| crystal | symmetry | theory | result |
|---|---|---|---|
| NiPdPt2Zr4 | Pm | r2SCAN | average distance between Pd and its 9 nearest neighbours 2.836 Å; average distance between Ni and its 9 nearest neighbours 2.775 Å |
| Bi4Ni3PdZr4 | Fmm2 | r²SCAN+D3(BJ) | average distance between Pd and its 9 nearest neighbours 2.708 Å |
| Al8Au2PdY4Zn | Cm | r2SCAN | average distance between Pd and its 9 nearest neighbours 2.765 Å; average distance between Zn and its 9 nearest neighbours 2.822 Å |